amorphous SiO2 with 4.1 Si-CH3 per nm², surface C atom (bonded to 3 H, and to C of the adsorbate; 1.4 Å above the adsorbate-free surface's top heavy atom) beside reacted acetone (turned into C4H9O (with CH3 from the slab, on Si)), coverage 0.69 per nm²
functional: r²SCAN ΔSCF on r²SCAN+rVV10 geometries
remark: its lab check passed, but had no case like this; one small patch, and a learned potential made the glass; other products may be lower
core-level C 1s binding energy (from the vacuum level of the adsorbate-free surface, calibrated to one measured line): 289.99 eV

gaseous diethylselenium (SeEt2), C atom (bonded to 3 H and C; one of 2 alike), isolated molecule
functional: HSE06 ΔSCF on r²SCAN+rVV10 geometries
remark: its lab check passed, but lacked some of these elements
core-level C 1s binding energy (from the vacuum level, calibrated to one measured line): 290.67 eV
core-level C 1s binding-energy shift (relative to C bonded to 4 H in gaseous CH4): -0.17 eV

pristine Ru(0001), C atom (in C9H15Pt; bonded to 3 H and Pt; one of 3 alike) of the adsorbed product of the step Pt(MeCp)Me3 → C9H15Pt* + H* (Pt(MeCp)Me3 dissociates at a C-H bond of the ring's methyl), θ = 0.99 nm⁻²
functional: r²SCAN ΔSCF on r²SCAN+rVV10 geometries
remark: its lab check passed, but had no case like this; the product may have lower forms; a charge-transfer final state, so the main line may lie higher
core-level C 1s binding energy (from the Fermi level, calibrated to one measured line): 284.48 eV

pristine Ta(110), C atom (in CO; bonded to O, and to 3 Ta of the surface) of the adsorbed product of the step Ru(dmbd)(CO)3 → Ru(dmbd)(CO)2* + CO* (dmbd = 2,3-dimethylbutadiene), θ = 0.81 nm⁻²
functional: RPBE ΔSCF on r²SCAN+rVV10 geometries
remark: its lab check passed, but had no case like this; the product may have lower forms
core-level C 1s binding energy (from the Fermi level, calibrated to one measured line): 284.19 eV

hydroxylated monoclinic HfO₂(1̄11) surface (2.3 terminal OH/nm², 2.3 bridging OH/nm²), C atom (bonded to 3 H and C) of intact adsorbed BuSH, θ = 0.76 nm⁻²
functional: HSE06 ΔSCF on r²SCAN+rVV10 geometries
remark: its lab check passed, but had no case like this
core-level C 1s binding energy (from the vacuum level of the adsorbate-free surface, calibrated to one measured line): 289.63 eV

bare Mo(110), C atom (in C2H6N; bonded to 3 H and N; one of 2 alike) of reacted Mo(NtBu)2(NMe2)2 (split into C10H24MoN3 (on Mo) and C2H6N (on Mo)), coverage 0.65 per nm²
functional: r²SCAN ΔSCF on r²SCAN+rVV10 geometries
remark: its lab check passed, but had no case like this; other products may be lower
core-level C 1s binding energy (from the Fermi level, calibrated to one measured line): 285.50 eV

bare non-crystalline InGaZnO₄, C atom (in C5H5Mg; bonded to H, 2 C and Mg; one of 3 alike) of reacted MgCp2 (split into C5H5Mg (on O and Zn) and C5H5 (on In)), θ = 0.86 nm⁻²
functional: HSE06 ΔSCF on r²SCAN+rVV10 geometries
remark: its lab check passed, but had no case like this; one small patch, and a learned potential made the glass; other products may be lower
core-level C 1s binding energy (from the vacuum level of the adsorbate-free surface, calibrated to one measured line): 290.18 eV

H-terminated Si(100)-(2×1) (one H per dimer atom), C atom (in C3H7O; bonded to H, O and 2 C) of reacted acetone (turned into C3H7O (with H from the slab, on Si)), θ = 0.85 nm⁻²
functional: HSE06 ΔSCF on r²SCAN+rVV10 geometries
remark: other products may be lower
core-level C 1s binding energy (from the vacuum level of the adsorbate-free surface, calibrated to one measured line): 290.99 eV

gaseous carbonyl fluoride (COF2), C atom (bonded to O and 2 F), free molecule
functional: RPBE ΔSCF on r²SCAN+rVV10 geometries
core-level C 1s binding energy (from the vacuum level, calibrated to one measured line): 299.05 eV
core-level C 1s binding-energy shift (relative to C bonded to 4 H in gaseous CH4): 8.21 eV

pristine W(110), C atom (in C2H5; bonded to 3 H and C, and to W of the surface) of reacted EtI (split into C2H5 (on W) and I (on W)), θ = 0.88 nm⁻²
functional: r²SCAN ΔSCF on r²SCAN+rVV10 geometries
remark: its lab check passed, but had no case like this; other products may be lower
core-level C 1s binding energy (from the Fermi level, calibrated to one measured line): 285.21 eV

bare (100) face of TiN, C atom (bonded to O and W, and to Ti of the surface) of intact adsorbed W(CO)6, θ = 0.86 nm⁻²
functional: PBEsol ΔSCF on r²SCAN+rVV10 geometries
remark: its lab check passed, but had no case like this
core-level C 1s binding energy (from the Fermi level, calibrated to one measured line): 284.77 eV

pristine Rh(111), C atom (bonded to 3 H and O) of intact adsorbed MeOH, θ = 1.01 nm⁻²
functional: r²SCAN ΔSCF on r²SCAN+rVV10 geometries
core-level C 1s binding energy (from the Fermi level, calibrated to one measured line): 286.17 eV